{"compound": "monoclinic B4CoFe2Ni", "space_group": "Pm", "system": "-1% biaxial strain in the (001) plane", "method": "vdW-DF", "DOS within ~0.2 eV of EF [states/eV per atom]": 0.488, "spin polarisation near the Fermi level [%]": -54.55, "highest spin magnetic moment among all atomic sites [μB]": 0.946}
{"compound": "orthorhombic N4TiV2W", "space_group": "Pmm2", "system": "-1.6% biaxial strain in the (001) plane", "method": "WC", "DOS within ~0.2 eV of EF [states/eV per atom]": 0.168}
{"compound": "monoclinic C4HfMoTi2", "space_group": "C2/m", "system": "+1.2% uniaxial strain along [010]", "method": "DFT-PBEsol", "DOS within ~0.2 eV of EF [states/eV per atom]": 0.322, "E_strain [meV per atom]": 2.115, "uniaxial stress (tension positive) [GPa]": 5.558}
{"compound": "orthorhombic C4Nb2VW", "space_group": "Pmm2", "method": "SCAN", "DOS within ~0.2 eV of EF [states/eV per atom]": 0.627}
{"compound": "tetragonal PtY2Zn", "space_group": "P4/mmm", "system": "-0.5% biaxial strain in the (001) plane", "method": "BLYP", "DOS within ~0.2 eV of EF [states/eV per atom]": 0.617, "mean carrier speed at the Fermi energy [10⁵ m/s]": 4.502, "E_strain [meV per atom]": 0.597, "average in-plane stress (tensile positive) [GPa]": -0.750}
{"compound": "rock-salt ZrC", "space_group": "Fm-3m", "system": "+2.4% biaxial strain in the (110) plane", "method": "DFT-PBE", "DOS within ~0.2 eV of EF [states/eV per atom]": 0.155, "mean carrier speed at the Fermi energy [10⁵ m/s]": 5.422}
{"compound": "Li4Cd2PbSn", "space_group": "R-3m", "method": "DFT-PBEsol", "DOS within ~0.2 eV of EF [states/eV per atom]": 0.331}
{"compound": "tetragonal Hf4SiZn", "space_group": "I422", "system": "-2% uniaxial strain along [110]", "method": "DFT-PBE", "DOS within ~0.2 eV of EF [states/eV per atom]": 1.028, "E_strain [meV per atom]": 3.765, "uniaxial stress (tension positive) [GPa]": -3.043}